Compound & Case & Method & Remark & Hf 4f7/2 CLS relative to the substrate component [eV] \\
\hline
hydroxylated monoclinic HfO2(001) surface (7.6 bridging OH/nm²) & surface Hf atom (bonded to 6 O, and to N of the adsorbate; 1.0 Å below the adsorbate-free surface's top heavy atom) beside reacted HfCp(NMe2)3 (turned into C11H24HfN3 (with H from the slab, on Hf and O)), at a coverage of 0.95/nm² & PBEsol ΔSCF on r²SCAN+rVV10 geometries & its lab check passed, but had no case like this; other products may be lower; less sure for a transition metal in a compound & 0.17 \\